First-principles data

We ran WC on monoclinic Pd$_2$Cl$_5$F$_3$ (Cm, no. 8) and found that its volume is 19 Å³ per atom.